DFT results

HSE06 run on tetragonal strontium titanate (I4/mcm), Ti monovacancy, total spin moment of 0 μB in the -2 charge state and 1 μB in the -3 charge state, with a metastable structure in the -2 charge state (remark: one charge is never the lowest (negative U); one vibration describes it poorly; depends on the cell's size; may include a distortion of the host itself; from an extrapolated curve; such barriers missed their lab check, and real ones can be far lower) finished: classical electron trapping barrier from configuration-coordinate potential energy curves, defect charge -2 before capture = 0.40 eV, electron capture barrier from Marcus theory (initial charge state -2) = 0.25 eV, Marcus-theory energy barrier to hole capture, initial charge -3 = 0.33 eV
HISS run on 4H-SiC (P63mc), Si on C's site next to interstitial O, on the quasi-cubic site of C, net spin 0 μB at charge +2 and 1 μB at charge +1, in a metastable form at charge +2 (remark: one charge is never the lowest (negative U); such barriers missed their lab check, and real ones can be far lower) finished: Eb,p (classical, CC diagram, q = +1 before capture) = 0.03 eV, Marcus-theory energy barrier to hole capture, initial charge +1 = 0.03 eV